Calculated properties

SevenNet-l3i5 (machine-learned potential) run on orthorhombic YWO₄ (Cmmm, no. 65) finished: B0 = 166 GPa
MACE-MPA-0 (machine-learned potential) run on monoclinic IrGa₂ (C2/m, no. 12) finished: B0 = 123 GPa
hybrid DFT (HSE06) run on trigonal Pb₂BO₃Br (P321, no. 150) finished: B0 = 31 GPa
hybrid DFT (HSE06) run on monoclinic Cd₃SbCl₃ (Pm, no. 6) finished: B0 = 15 GPa
SevenNet-0 (machine-learned potential) run on orthorhombic Y₂ScIrAl₃Sn₂ (Amm2, no. 38) finished: B0 = 69 GPa
DFT (PBEsol) run on monoclinic AuAg₂Bi₄ (C2/m, no. 12) finished: B0 = 72 GPa
SevenNet-l3i5 (machine-learned potential) run on cubic LiFe₃C (Pm3̄m, no. 221) finished: B0 = 142 GPa
optB88-vdW run on CdI2-type hafnium diselenide finished: B0 = 35 GPa
PET-OMAD-S+D3(BJ) (machine-learned potential) run on rhombohedral yttrium oxybromide (R3̄m, no. 166), same cell size and shape as YOCl finished: B0 = 95 GPa
MACE-MPA-0 (machine-learned potential) run on rock salt aluminum phosphide (Fm3̄m, no. 225) finished: B0 = 96 GPa; vs expt.: AlP (F-43m): bulk modulus 95 GPa
PET-OMat-S (machine-learned potential) run on CaMgCoGa2 (P4/mmm) finished: B0 = 59 GPa
DFT (PBEsol) run on tetragonal ZnIn₂SnAs₄ (I4̄2m, no. 121) finished: B0 = 58 GPa
hybrid DFT (HSE06) run on tetragonal MgZrZn (P4/nmm, no. 129) finished: B0 = 65 GPa
SevenNet-l3i5 (machine-learned potential) run on tetragonal Au₂AgZn (P4/mmm, no. 123) finished: B0 = 122 GPa
DFT (r2SCAN) run on SrCuPb (P63/mmc), on the lattice of SrCuGe finished: B0 = 101 GPa
PET-OMat-S (machine-learned potential) run on monoclinic Ti₂CoSb (P2₁/m, no. 11) finished: B0 = 115 GPa